formula	system	method	ground-state partial charge on Ge from Bader analysis [e]	Bader atomic charge q(Ge) in the core-hole final state, hole charge counted [e]	spread of initial-state Ge 3d5/2 binding-energy shifts over like sites (maximum minus minimum) [eV]
bare Ge(100) p(2×2) surface with tilted dimers	surface Ge atom (bonded to 3 Ge, and to I of the adsorbate; 0.6 Å below the adsorbate-free surface's top heavy atom; one of 3 alike) beside intact adsorbed HfI4, θ = 0.78 nm⁻²	r2SCAN on r2SCAN+rVV10 geometries	0.12	-0.16	0.22